Calculated properties

SrMgPt2Si2 (space group P-3m1) was studied in HSE06 (remark: doubtful: it includes the strain energy of another functional's geometry), where its ΔH_f equals -0.91 eV per atom.
The (100) surface of In2PAs (space group Pca21) (10.9 Å film) was studied in r2SCAN+rVV10, where its ionization energy equals 5.16 eV.
Within r2SCAN, Ti on the Hf site (Ti_Hf) in YHfGe (space group P4/nmm) (1 out of 8) is found to have a ΔE_sub of -0.09 eV.
The (010) surface of MoRu3Ni2 (space group Amm2) (6.7 Å film) was studied in PBEsol, where its density of states within about 0.2 eV of the Fermi energy equals 1.415 states/eV per atom.
Within r2SCAN, Ge on the Al site (Ge_Al) (next to 8 Al and 4 V) in VAl2 (space group Fddd) (1 out of 32) is found to have a ΔE_sub of 0.53 eV.
Within r2SCAN, Y3Au2Ag (space group P4/mmm) is found to have a density of states within about 0.4 eV of the Fermi energy of 0.626 states/eV per atom.
The (11-20) surface of ordered Ga0.75Al0.25P0.75Sb0.25 (space group R3m) (thickness t = 4.0 Å) was studied in PBEsol, where its EA equals 3.76 eV.
The neutral Co vacancy (V_Co) (next to 4 Al, 4 Co and 4 W) in TiWCo3Al3 (space group P-4m2) (pure-element reservoirs, 32-atom supercell) was studied in MACE-MPA-0 (machine-learned potential), where its defect formation enthalpy ΔH_f equals 1.95 eV.
Within r2SCAN, In on the Sn site (In_Sn) (6-fold site) in Sn4SbP2 (space group R-3m) (1 out of 16) is found to have a unit-cell edge length a of 4.093 Å, a lattice constant c of 36.62 Å, an average distance from the impurity site to the 6 nearest atoms of 2.967 Å and an atomic volume change ΔΩ/Ω_0 of -0.075 %.
The neutral Mg vacancy (V_Mg) (next to 2 Mg and 6 Zn) in Mg4Zn3 (space group R-3) (28-atom simulation cell, Zn-rich chemical potentials) was studied in HSE06 (remark: doubtful: it includes the strain energy of another functional's geometry), where its defect formation enthalpy ΔH_f equals -0.05 eV.
Neutral S on the Cu site (S_Cu) in copper(I) tetrathiophosphate (space group P-43m) (pure-element reservoirs, 32-atom supercell) was studied in PBEsol, where its defect formation enthalpy ΔH_f equals 2.08 eV.
Within r2SCAN, the (110) surface of Ru3Ir2NiAl2 (space group P4/mmm) (9.6 Å film) is found to have a specific surface energy of 2.70 J/m^2.
The (001) surface of MgY2Se3 (space group I4/mmm) (thickness t = 8.6 Å) was studied in r2SCAN, where its specific surface energy equals 0.89 J/m^2.
Within HSE06, neutral Al on the Mo site (Al_Mo) (site 1 of 2) in Mo5RuAl2 (space group P-4m2) (32 atoms per supercell) is found to have a density of states within about 0.4 eV of the Fermi energy of 0.399 states/eV per atom.
Within PBEsol, Mg on the Si site (Mg_Si) (site 5 of 6) in Si3C (space group P-1) (1 out of 24) is found to have a density of states within about 0.4 eV of the Fermi energy of 0.177 states/eV per atom.
Within HISS, the (10-10) surface of Pt3Bi4Te2 (space group P31m) (12.2 Å film) is found to have a calculated energy band gap of 0.00 eV.
Within r2SCAN, Ta5Ru3 (space group P4/mmm) is found to have a density of states within about 0.4 eV of the Fermi energy of 0.974 states/eV per atom.
Within r2SCAN+D4, the (11-20) surface of In3GaPAs3 (space group P3m1) (10.5 Å film) is found to have a specific surface energy of 0.62 J/m^2.
The neutral Si vacancy (V_Si) (site 3 of 3) in ordered Sn0.0625Ge0.75Si0.1875 (space group Pm) (32 atoms per supercell) was studied in PBEsol, where its calculated energy gap between occupied and unoccupied states equals 0.000 eV.
Within MACE-MPA-0 (machine-learned potential), Sr2Mg2ZnAu3Ga4 (space group Cm) is found to have a ΔH_f of -0.53 eV per atom.
Within PET-MAD-S 1.6 (machine-learned potential), TaNbWRu (space group F-43m) is found to have a cell volume per atom of 16.3 Å3/atom.
KNa2Sb (space group Fm-3m) was studied in HSE06, where its calculated E_g^dir equals 1.482 eV. When it is measured, the band gap is 1.0 eV.
Within PBEsol, FeCoNi4 (space group Pmm2) is found to have a density of states within about 0.2 eV of the Fermi energy of 1.036 states/eV per atom, a near-E_F spin polarization of -67.56 %, a polycrystalline shear modulus in the Voigt-Reuss-Hill approximation of 110.4 GPa, a VRH Young's modulus of 284.7 GPa, a maximum site-projected spin moment of 2.654 Bohr magnetons and a Poisson's ratio ν_H in the Hill approximation of 0.289.
The (10-10) surface of PdNiF6 (space group R-3) (thickness t = 7.1 Å) was studied in BEEF-vdW (remark: doubtful: it includes the strain energy of another functional's geometry), where its specific surface energy equals 0.90 J/m^2.
Within r2SCAN+D3(BJ), Ta2W3S8Se2 (space group Cm) is found to have a unit-cell edge length a of 12.57 Å, a length of lattice vector b of 3.256 Å, a lattice constant c of 14.53 Å, a crystal density of 7.721 g/cm3, an average nearest-neighbour interatomic distance of 2.435 Å and an interaxial angle β in the conventional cell of 106.2 °.
Sc on the Y site (Sc_Y) in YZnIn2 (space group P4/mmm) (1 out of 8) was studied in r2SCAN, where its density of states within about 0.4 eV of the Fermi energy equals 0.340 states/eV per atom.
The (100) surface of Ti4MoN4 (space group I4/m) (6.6 Å film) was studied in r2SCAN, where its average nearest-neighbour interatomic distance equals 1.993 Å, its slab thickness between the outermost nuclei equals 5.995 Å and its shortest interatomic distance d_min equals 1.939 Å.
The (100) surface of SrRh2Sn2 (space group P4/nmm) (thickness t = 6.8 Å) was studied in HSE06 (remark: doubtful: it includes the strain energy of another functional's geometry), where its specific surface energy equals 1.01 J/m^2.
Al on the Si site (Al_Si) (site 4 of 7) in Si7C3 (space group Cm) (1 out of 21) was studied in r2SCAN, where its ΔE_sub equals -0.40 eV.
Within HSE06, the (100) surface of WTiSiGe3 (space group C2) (thickness t = 4.2 Å) is found to have a density of states within about 0.2 eV of the Fermi energy of 0.408 states/eV per atom.
Within EV93, ordered WAl0.75In0.25O4 (space group P-1) is found to have a density of states within about 0.4 eV of the Fermi energy of 0.446 states/eV per atom.
Within PBEsol, the (010) surface of CoCu5Al4 (space group C2/m) (thickness t = 5.9 Å) is found to have an E_vac − E_F of 4.70 eV.